crystal & symmetry & theory & plasma frequency ωp [eV] & Fermi-surface rms average of vF [×10⁵ m/s] & interconnect figure of merit ρλ [×10⁻¹⁶ Ω m²] & plasma frequency along the direction where it is lowest [eV] & maximum Drude plasma frequency [eV] & product of resistivity and electron mean free path along the most favourable axis [×10⁻¹⁶ Ω m²] \\
\hline
YRhIr & Imma & DFT (r2SCAN) & 2.97 & 3.52 & 21.0 & 2.90 & 3.04 & 19.9 \\